Simulation summary

Within HISS, the N_C defect near the polar-face SiO₂/4H-SiC interface (within the 4H-SiC layer, 3.9 Å from its Si-polar (0001) face adjoining SiO₂ at interface 1, site bonded to 4 Si) (remark: one site in one model; a metastable level in HSE06; a charge may be bound only by the small cell; the same calculation in HSE06 missed its lab check) is found to have a 0/-1 trap level above the valence band edge of 4H-SiC of 3.49 eV.
a missing Si atom near the Al₂O₃/4H-SiC(0001) interface (within the 4H-SiC layer, 4.0 Å from its C-polar (0001̄) face adjoining Al₂O₃ at interface 2, site bonded to 4 C) was studied in HISS (remark: one site in one model; a metastable level in HSE06; the defect moves or rebonds away from this site; includes a wider rearrangement of the stack; involves a charge that breaks a bond of the interface's own; not converged with the cell's size; the same calculation in HSE06 missed its lab check), where its +1/-3 trap level above the valence band edge of 4H-SiC equals 1.72 eV.